formula	space group	system	theory	calculated bandgap energy [eV]	lab value
2H-zinc(II) sulfide	-	(11-20) plane strained biaxially by -3%, remaining dimensions unchanged	HSE06@PBE	3.79	unstrained ZnS (2H, P63mc): band gap = 3.91 eV (2 K, gap at Gamma)
cubic BaSnO3	Pm-3m	at 20 GPa	r2SCAN+D3(BJ)	3.01	BaSnO3 (Pm-3m) at ambient pressure: band gap = 3.0 eV